First-principles data

With HSE, we obtain for Sc₂ZrN₃ (space group Immm, orthorhombic) (remark: doubtful: it includes the strain energy of another functional's geometry) a heat of formation of -2.05 eV/atom.